Simulation summary

We ran DFT-r2SCAN on Sc4CS4 (space group C2/m) and found that its crystallographic density D_x is 3.22 g cm⁻³, its decomposition energy (negative if stable) is 56 meV/atom and its cohesive energy of the solid is 5.82 eV atom⁻¹.

We ran DFT-r2SCAN on Ni9Se2S4 (space group P321) and found that its crystallographic density D_x is 6.58 g cm⁻³, its decomposition energy (negative if stable) is 4 meV/atom, its cohesive energy of the solid is 4.30 eV atom⁻¹ and its N(E_F) is 0.43 per eV per atom.

When Nb5Ti3S12 (space group P321) is calculated with DFT-r2SCAN, the crystallographic density D_x is 4.57 g cm⁻³, the decomposition energy (negative if stable) is 16 meV/atom, the cohesive energy of the solid is 5.56 eV atom⁻¹ and the N(E_F) is 0.32 per eV per atom.

We ran DFT-r2SCAN on CuBS2 (space group Pmc21) and found that its crystallographic density D_x is 4.07 g cm⁻³ and its cohesive energy of the solid is 4.40 eV atom⁻¹.